With LAK, we obtain for YAu3 (Pmmn) (structure optimized with r2SCAN, axes chosen so that b > c > a) a ballistic-limit conductance per cross-sectional area, current crossing the (001) plane of 0.366 ×10¹⁵ S/m², a ballistic-limit conductance per cross-sectional area, current crossing the (100) plane of 0.411 ×10¹⁵ S/m², a ballistic-limit conductance per cross-sectional area, current crossing the (010) plane of 0.454 ×10¹⁵ S/m², a ballistic-limit conductance per cross-sectional area, current crossing the (110) plane of 0.430 ×10¹⁵ S/m², a ballistic-limit conductance per cross-sectional area, current crossing the (101) plane of 0.412 ×10¹⁵ S/m² and a ballistic-limit conductance per cross-sectional area, current crossing the (011) plane of 0.422 ×10¹⁵ S/m².
Calculations on SrAl2Si2 (P-3m1) (r2SCAN-relaxed structure) with r2SCAN with spin–orbit coupling yield a ballistic-limit conductance per cross-sectional area, current crossing the (0001) plane of 0.0328 ×10¹⁵ S/m², a ballistic-limit conductance per cross-sectional area, current crossing the (10-10) plane of 0.0601 ×10¹⁵ S/m², a ballistic-limit conductance per cross-sectional area, current crossing the (11-20) plane of 0.0608 ×10¹⁵ S/m² and a ballistic-limit conductance per cross-sectional area, current crossing the (10-11) plane of 0.0565 ×10¹⁵ S/m².
With DFT-r2SCAN, we obtain for fcc Pb (remark: not checked against measurements; the lattice has imaginary phonons at 295 K in one or more functionals) a ballistic-limit conductance per cross-sectional area, current crossing the (001) plane of 0.963 ×10¹⁵ S/m², a ballistic-limit conductance per cross-sectional area, current crossing the (110) plane of 0.871 ×10¹⁵ S/m², a ballistic-limit conductance per cross-sectional area, current crossing the (111) plane of 0.919 ×10¹⁵ S/m² and a direction-averaged specific Sharvin conductance of 0.918 ×10¹⁵ S/m².
Calculations on Bi2Ge3Te6 (R3m) (r2SCAN-relaxed structure) with DFT-HSE06 (remark: without dispersion, so weakly bound layers or chains may lie too far apart; its Fermi surface is small, so slight doping could change this greatly; it has a gap, or nearly one, in some functional, so may be no metal; this method found a gap on its coarse mesh, which may be false) yield a ballistic-limit conductance per cross-sectional area, current crossing the (0001) plane of 0.0138 ×10¹⁵ S/m², a ballistic-limit conductance per cross-sectional area, current crossing the (10-10) plane of 0.0200 ×10¹⁵ S/m², a ballistic-limit conductance per cross-sectional area, current crossing the (11-20) plane of 0.0205 ×10¹⁵ S/m² and a ballistic-limit conductance per cross-sectional area, current crossing the (10-11) plane of 0.0201 ×10¹⁵ S/m².
Calculations on A15 Mo3Ir (r2SCAN-relaxed structure) with DFT-r2SCAN (remark: the lattice has imaginary phonons at 295 K in one or more functionals) yield a ballistic-limit conductance per cross-sectional area, current crossing the (001) plane of 0.758 ×10¹⁵ S/m², a ballistic-limit conductance per cross-sectional area, current crossing the (110) plane of 0.835 ×10¹⁵ S/m² and a ballistic-limit conductance per cross-sectional area, current crossing the (111) plane of 0.885 ×10¹⁵ S/m².
With LAK, we obtain for CsAgCl3 (I4/mmm) (r2SCAN-relaxed structure) (remark: without dispersion, so weakly bound layers or chains may lie too far apart) a ballistic-limit conductance per cross-sectional area, current crossing the (001) plane of 0.0593 ×10¹⁵ S/m², a ballistic-limit conductance per cross-sectional area, current crossing the (100) plane of 0.127 ×10¹⁵ S/m², a ballistic-limit conductance per cross-sectional area, current crossing the (110) plane of 0.121 ×10¹⁵ S/m², a ballistic-limit conductance per cross-sectional area, current crossing the (101) plane of 0.117 ×10¹⁵ S/m² and a ballistic-limit conductance per cross-sectional area, current crossing the (111) plane of 0.119 ×10¹⁵ S/m².
Calculations on LaTe2 (Pma2) (crystal structure from r2SCAN, cell edges b, a, c in order of increasing length) with DFT-r2SCAN (remark: without dispersion, so weakly bound layers or chains may lie too far apart; its Fermi surface is small, so slight doping could change this greatly) yield a ballistic-limit conductance per cross-sectional area, current crossing the (111) plane of 0.0138 ×10¹⁵ S/m².
With DFT-PBEsol, we obtain for KGa (Pnma) (crystal structure from r²SCAN, cell edges b, c, a in order of increasing length) a ballistic-limit conductance per cross-sectional area, current crossing the (111) plane of 0.214 ×10¹⁵ S/m².
With LAK, we obtain for maslovite (BiPtTe) (r2SCAN-relaxed structure) (remark: without dispersion, so weakly bound layers or chains may lie too far apart) a ballistic-limit conductance per cross-sectional area, current crossing the (001) plane of 0.402 ×10¹⁵ S/m², a ballistic-limit conductance per cross-sectional area, current crossing the (110) plane of 0.374 ×10¹⁵ S/m² and a ballistic-limit conductance per cross-sectional area, current crossing the (111) plane of 0.379 ×10¹⁵ S/m².
Calculations on A15 V3Ir (Pm-3n) (r2SCAN-relaxed structure) with DFT-PBEsol yield a ballistic-limit conductance per cross-sectional area, current crossing the (001) plane of 0.598 ×10¹⁵ S/m², a ballistic-limit conductance per cross-sectional area, current crossing the (110) plane of 0.591 ×10¹⁵ S/m² and a ballistic-limit conductance per cross-sectional area, current crossing the (111) plane of 0.609 ×10¹⁵ S/m².
With LAK, we obtain for PdAsSe (P213) (r2SCAN-relaxed structure) a ballistic-limit conductance per cross-sectional area, current crossing the (001) plane of 0.397 ×10¹⁵ S/m², a ballistic-limit conductance per cross-sectional area, current crossing the (110) plane of 0.394 ×10¹⁵ S/m² and a ballistic-limit conductance per cross-sectional area, current crossing the (111) plane of 0.407 ×10¹⁵ S/m².
Calculations on Au5Sn (R32) (r2SCAN-relaxed structure) with LAK yield a ballistic-limit conductance per cross-sectional area, current crossing the (0001) plane of 0.496 ×10¹⁵ S/m², a ballistic-limit conductance per cross-sectional area, current crossing the (10-10) plane of 0.662 ×10¹⁵ S/m², a ballistic-limit conductance per cross-sectional area, current crossing the (11-20) plane of 0.656 ×10¹⁵ S/m² and a ballistic-limit conductance per cross-sectional area, current crossing the (10-11) plane of 0.640 ×10¹⁵ S/m².
Calculations on FeSi-type PdGa (r2SCAN-relaxed structure) with r2SCAN with spin–orbit coupling yield a ballistic-limit conductance per cross-sectional area, current crossing the (001) plane of 0.465 ×10¹⁵ S/m², a ballistic-limit conductance per cross-sectional area, current crossing the (110) plane of 0.447 ×10¹⁵ S/m² and a ballistic-limit conductance per cross-sectional area, current crossing the (111) plane of 0.465 ×10¹⁵ S/m².
With r2SCAN with spin–orbit coupling, we obtain for Ni2SbTe2 (P63/mmc) (r2SCAN-relaxed structure) (remark: without dispersion, so weakly bound layers or chains may lie too far apart) a ballistic-limit conductance per cross-sectional area, current crossing the (0001) plane of 0.160 ×10¹⁵ S/m², a ballistic-limit conductance per cross-sectional area, current crossing the (10-10) plane of 0.388 ×10¹⁵ S/m², a ballistic-limit conductance per cross-sectional area, current crossing the (11-20) plane of 0.389 ×10¹⁵ S/m² and a ballistic-limit conductance per cross-sectional area, current crossing the (10-11) plane of 0.383 ×10¹⁵ S/m².
With DFT-r2SCAN, we obtain for Li3Pd (Fm-3m) (r2SCAN-relaxed structure) a ballistic-limit conductance per cross-sectional area, current crossing the (001) plane of 0.594 ×10¹⁵ S/m², a ballistic-limit conductance per cross-sectional area, current crossing the (110) plane of 0.547 ×10¹⁵ S/m² and a ballistic-limit conductance per cross-sectional area, current crossing the (111) plane of 0.585 ×10¹⁵ S/m².
Calculations on YMgIn (P-62m) (r2SCAN-relaxed structure) with LAK yield a ballistic-limit conductance per cross-sectional area, current crossing the (0001) plane of 0.134 ×10¹⁵ S/m², a ballistic-limit conductance per cross-sectional area, current crossing the (10-10) plane of 0.0676 ×10¹⁵ S/m², a ballistic-limit conductance per cross-sectional area, current crossing the (11-20) plane of 0.0651 ×10¹⁵ S/m² and a ballistic-limit conductance per cross-sectional area, current crossing the (10-11) plane of 0.118 ×10¹⁵ S/m².